Calculated properties

* SrIrSi in P4/nmm, neutral H interstitial defect (H_i), 24-atom cell: GGA-PBEsol mean density of states in a window of roughly ±0.4 eV centred on EF 0.447 states/eV per atom
* MnFeNi5Ga in Amm2: rev-vdW-DF2 total magnetic moment per atom 0.9 μ_B/atom
* MoCo2Pt (100) surface in I-4m2, 7.3 Å film: r²SCAN ⟨dNN⟩ 2.564 Å, distance between the top and bottom atomic planes of the slab 5.552 Å, shortest nearest-neighbor distance 2.525 Å
* Sc8Ni6InSn in P2/m: HSE formation energy -0.5 eV atom⁻¹
* BiBr in P-1, Ge substituting for Bi (Ge_Bi) (site 3 of 4), 1 in 16: HSE06+D3(BJ) (remark: doubtful: it includes the strain energy of another functional's geometry) ΔE_sub 1.2 eV
* Y7Pd2S2, thin film exposing the (010) face, about 15 Å thick (on the ordered crystal's own axes), with La for the outermost Y: SG4 E_vac − EF 3.2 eV
* CaScCu2Ga2 in P-3m1, neutral Cu vacancy (V_Cu), 36-atom cell: r²SCAN mean density of states in a window of roughly ±0.4 eV centred on EF 0.489 states/eV per atom
* MgBeSe2 (110) surface in I-42d, 10.0 Å film: r²SCAN+D3(BJ) computed energy band gap 3.4 eV
* Al2Ga4NP3As2 in Pm: GGA-PBEsol formation energy -0.4 eV atom⁻¹
* BaScAu (101) surface in P4/nmm, 12.1 Å film: AM05 (remark: doubtful: it includes the strain energy of another functional's geometry) surface energy per unit area 1.0 J m⁻²
* SrNi4Sn2 (101) surface in I4/mcm, 13.7 Å film: SG4 E_vac − EF 3.5 eV
* Ba2Ta2O7 in C2/m: LDA (remark: doubtful) hole effective mass (harmonic mean over directions) 2.527 m₀